{"compound": "LiCdGa2", "space_group": "No. 10", "method": "r2SCAN", "ΔHf [eV/atom]": -0.1}